Computed values

1. aqueous hydrolysis of the Si–H bond of Si(OSiH3)2(SiH3)–H with the help of H3PO4 (Si native oxide model cluster), explicit solvation by 3 further H2O, 1 mol dm⁻³ etchant, by an associative mechanism: B3LYP-D4/C-PCM (remark: this method missed its lab check) Gibbs energy change at 25 °C on going from the structure at the foot of the ωB97M-V barrier to the one at its top 110.4 kJ/mol
2. acidic In–O hydrolysis (cluster: In(OH)F(H2O)-OIn(OH)2(H2O), model for: In2O3, etchant: aq. H3O⁺), 3 additional explicit water molecules, 1 M etchant, hydrolysis: B3LYP-D4/C-PCM (remark: this method missed its lab check; the metal has fewer neighbors than in many solids, so may react far more easily than its film; the metal may hold too few waters; ωB97M-V's barriers on metals are below measured ones; forms with a further bridge, which can be much lower, were left out) Gibbs energy change at 25 °C on going from the structure at the foot of the ωB97M-V barrier to the one at its top 36.6 kJ/mol
3. aqueous cleavage of the Ge-N bond of Ge(OH)3-NHGeH3 (a cluster model of germanium oxynitride) by water, model with 3 extra explicit waters, reacting associatively in pure water: B3LYP-D4/C-PCM (remark: this method missed its lab check) Gibbs energy change at 25 °C on going from the structure at the foot of the ωB97M-V barrier to the one at its top 47.8 kJ/mol
4. Si-O scission by HF with H3PO4 (aqueous, SiO2 modeled as the cluster Si(OH)F2-OSiH3), reactants plus 3 explicit H2O, preformed etchant complex conc. 1 M, associative mechanism: B3LYP-D4/C-PCM (remark: this method missed its lab check) Gibbs energy change at 25 °C on going from the structure at the foot of the ωB97M-V barrier to the one at its top 41.7 kJ/mol
5. the aqueous cleavage of the Si-Si bond of SiF2-Si on an edge of a ten-atom cage cut from silicon and capped with H, as on a (100) face (a cluster model of silicon) by water (helped by H3PO4), 3 further explicit waters, etchant at 1 mol/L, associative path: B3LYP-D4/C-PCM (remark: this method missed its lab check) Gibbs energy change at 25 °C on going from the structure at the foot of the ωB97M-V barrier to the one at its top 107.1 kJ/mol